- BeSnF4 (P21/m, no. 11): HSE06+D3 calculated direct band gap 5.93 eV, ρ_calc 3.94 g/cm^3, decomposition energy (negative if stable) 0 meV per atom